Calculated properties

With r²SCAN, we obtain for a H interstitial in BN (F$\bar{4}$3m) (charge +1, Cs symmetry, atom: the defect's H, with 1 N and 1 B as neighbours) a ∠N–H–B of 131 degrees, a H···A distance (A = nearest acceptor faced by N–H, here N) of 1.73 Å, a D···A distance (N–H···N, nearest acceptor faced by the bond) of 2.73 Å and a θ(N-H...N) to the closest acceptor in front of the N-H bond of 173 degrees.